Simulation summary

LiI (space group P63mc), +2.4% biaxial strain in the (0001) plane / GGA-PBE / total energy per atom referenced to zero strain 2.683 meV per atom / average of the two in-plane principal stresses (tension taken as positive) 0.553 GPa
Zr3V2CN4 (space group R-3m) / LDA / DOS near EF (about ±0.2 eV) 0.467 states/eV per atom
HgMg2Se3 (space group P-3m1) / RPBE / formation energy per atom -0.70 eV atom⁻¹
ordered Al0.25Ga0.75P (space group P-43m), under biaxial strain of -3% in the (001) plane / PBE+D3(BJ) / total energy per atom referenced to zero strain 16.61 meV per atom / average of the two in-plane principal stresses (tension taken as positive) -4.411 GPa
La2MoSbSe2 (space group P-4m2) / optB88-vdW (remark: doubtful: it includes the strain energy of another functional's geometry) / formation energy per atom -0.99 eV atom⁻¹
Sr2RuSnO6 (space group C2/m), +1% axial strain in the [001] direction / GGA-PBE / mean atomic volume 13.2 Å^3/atom
ordered Mg2Si0.5Ge0.5 (space group P4/mmm), -1.5% axial strain in the [100] direction / GGA-PBE / mean atomic volume 21.5 Å^3/atom
NbWCSi (space group Pmm2) / r²SCAN / DOS near EF (about ±0.2 eV) 0.422 states/eV per atom / Fermi velocity averaged over the Fermi surface 4.093 10⁵ m/s
InAl3P2As2 (space group Pm), +0.8% biaxial strain in the (001) plane / LDA (remark: doubtful) / electron effective mass 0.33 m_0
ordered Sn0.5Ge0.5 (space group Imm2), +3.6% axial strain along [010] at fixed cross-section / r²SCAN / DOS near EF (about ±0.2 eV) 0.071 states/eV per atom / total energy per atom referenced to zero strain 10.63 meV per atom / uniaxial stress (+ tensile, − compressive) 3.306 GPa
WS3 (space group Cmcm) / GGA-PBEsol / density ρ 4.527 g/cm³ / average nearest-neighbor distance 2.203 angstrom / lattice parameter along the a axis 6.589 angstrom / unit cell dimension b 6.966 angstrom / c 8.951 angstrom / average S-site bond length (first coordination sphere) 2.237 angstrom
PtCoO2 (space group R-3m), under biaxial strain of -0.75% in the (0001) plane / GGA-PBE (remark: doubtful) / DOS near EF (about ±0.2 eV) 0.214 states/eV per atom